{"compound": "zircon-type LuPO4", "space_group": "I41/amd", "method": "PBEsol", "effective mass of electrons [m_0]": 0.47}
{"compound": "WO3", "space_group": "Pm-3m", "system": "-0.8% uniaxial strain along [001]", "method": "WC", "strain-induced change in total energy [meV/atom]": 1.960, "applied uniaxial stress (σ > 0 for tension) [GPa]": -5.734}
{"compound": "Cd1 Hg1 S2", "space_group": "P-4m2", "method": "PBE", "elastic constant C33 [GPa]": 62.52, "elastic constant C44 [GPa]": 24.16, "ν (Hill average)": 0.354, "polycrystalline longitudinal elastic wave velocity vl [km s⁻¹]": 3.532, "polycrystalline transverse sound velocity [km s⁻¹]": 1.677, "Debye temperature (elastic) [K]": 187.6}
{"compound": "AlCu", "space_group": "P-6m2", "system": "on the lattice of TiCu", "method": "LDA", "mean distance to the closest neighbouring atom [Å]": 2.606, "average distance from the Al site to its 12 nearest neighbors [Å]": 2.653}
{"compound": "cubic Rb2S", "method": "HSE06@PBE", "calculated VBM–CBM gap [eV]": 2.89}
{"compound": "Sc2 Se1 Te2", "space_group": "R-3m", "method": "LDA", "average DOS within approximately ±0.2 eV of the Fermi level [states/eV per atom]": 0.134, "GH [GPa]": 27.69, "Young's modulus (Voigt–Reuss–Hill average) [GPa]": 67.65, "elastic constant C11 [GPa]": 91.81, "elastic constant C12 [GPa]": 20.21, "elastic constant C13 [GPa]": 19.75}
{"compound": "Se1 Te1 Zr1", "space_group": "P-6m2", "system": "ε_[11-20] = +1%, uniaxial", "method": "LDA", "remark": "doubtful", "average DOS within approximately ±0.2 eV of the Fermi level [states/eV per atom]": 0.397}
{"compound": "As3 Ga3 In1 Sb1", "space_group": "Amm2", "method": "PBEsol", "lattice parameter a [Å]": 4.165, "unit-cell parameter b [Å]": 8.346, "lattice parameter c [Å]": 11.80, "density ρ [g/cm³]": 5.432, "mean distance to the closest neighbouring atom [Å]": 2.501, "min. Ga–1NN distance [Å]": 2.461}